Crystal, Space group, Theory, Volume [Å³/atom]
tantalum vanadium carbide TaV₂C, P-3m1, r2SCAN, 13
AlGeSe, R-3m, r2SCAN+rVV10, 24